Calculated properties

## Ti6InBi in Amm2, neutral In-on-Ti antisite (site 4 of 4), 32-atom cell, from the pure elements
HSE06 results
remark: doubtful: it includes the strain energy of another functional's geometry
defect formation energy: 0.2 eV

## trigonal ZrAgAl in P31m, neutral point defect Va_Ag (next to 6 Al and 3 Zr), 27-atom supercell, referenced to the pure elements
r2SCAN+SOC results
remark: doubtful: it includes the strain energy of another functional's geometry
defect formation energy: 1.0 eV

## PdAu3 in Pmm2, neutral Pd-on-Au antisite (site 2 of 3), 32-atom cell, Au-rich
r2SCAN+D3(BJ) results
defect formation energy: 0.2 eV

## tetragonal Ca5Pd4Au in P4/mmm, neutral point defect Va_Ca (site 2 of 3), 40-atom supercell, referenced to the pure elements
PET-OMAD-S (machine-learned potential) results
defect formation energy: 2.6 eV

## InAl2PSb2 in P3m1, neutral Al-on-P antisite, 54-atom cell, from the pure elements
r2SCAN results
defect formation energy: 2.2 eV

## tetragonal MgVPd14 in P4/mmm, neutral point defect Mg_Pd (site 1 of 5), 32-atom supercell, referenced to the pure elements
r2SCAN results
remark: doubtful
defect formation energy: -1.6 eV

## monoclinic Ag4Al5 in C2/m, neutral point defect Va_Al (next to 6 Ag and 6 Al), 27-atom supercell, Ag-rich conditions
PET-OMat-S (machine-learned potential) results
defect formation energy: 0.4 eV

## tetragonal W2B in I4/mcm, neutral point defect Va_B, 24-atom supercell, W-rich conditions
PBEsol results
defect formation energy: 1.1 eV

## tetragonal ScIn in P4/mmm, neutral point defect Va_Sc, 32-atom supercell, Sc-rich conditions
r2SCAN+rVV10 results
defect formation energy: 1.5 eV

## tetragonal YPdGa2Al4 in P4/mmm, neutral point defect Y_i, 32-atom supercell, referenced to the pure elements
optB88-vdW results
remark: doubtful: it includes the strain energy of another functional's geometry
defect formation energy: 2.8 eV

## triclinic Ga6Al2N3As5 in P1, neutral point defect As_i, 32-atom supercell, referenced to the pure elements
PBEsol results
defect formation energy: 2.5 eV

## BaMgAu2Zn2 in C2/m, neutral Zn vacancy, 24-atom cell, from the pure elements
MACE-MPA-0 (machine-learned potential) results
defect formation energy: 0.7 eV